DFT results

## monoclinic Cu2SSe3 (space group Pm, no. 6)
PET-OMAD-S (machine-learned potential) results
enthalpy of formation: -0.12 eV/atom